Computed values

Compound  Symmetry  Method  E_coh [eV atom⁻¹]
marcasite-type RuP2  -  r2SCAN  5.05
C15 ZrV2  Fd-3m  r2SCAN  4.95
RuIn3  P42/mnm  r2SCAN+rVV10  3.89
trigonal TiBr2  P-3m1  r2SCAN  3.82